Computed values

Within rev-vdW-DF2, the band of the C-H stretch of CH3 bonded to C (mixed with the antisymmetric C-H stretch of CH2 bonded to C and Zn; one mode per cell) at the reacting site after the step Hf-O-H* + ZnEt2 → Hf-O-ZnEt* + C2H6 (earlier: HfCl4 binds at O-H and loses Cl as HCl, then H2O replaces the grafted group's Cl with OH, releasing HCl (three times)) on (101) surface of α-cristobalite SiO2 with 4.9 Q³ silanols/nm² (1.6 nm² cell) (remark: such values missed their lab check in r2SCAN+rVV10; the product may have lower forms) is found to have a harmonic wavenumber of 2983 1/cm.